Calculated properties

r2SCAN+rVV10 gives the etch step CH2F2(g) → CH2F (on 1 O and 1 Sn) + F (on 1 Sn) (CH2F2 breaking its C-F bond) on adsorbate-free rutile SnO2(110) (computational cell spanning 1.29 nm² in the surface plane) (remark: sensitive to the slab's thickness; charges from the smooth valence density) a net Bader charge on the Sn atom involved in the reaction at the transition state of 2.58 e, a net Bader charge on the O atom involved in the reaction at the transition state of -1.18 e, a net Bader charge on the C atom involved in the reaction at the transition state of 0.83 e and a net Bader charge on the F atom involved in the reaction at the transition state of -0.67 e.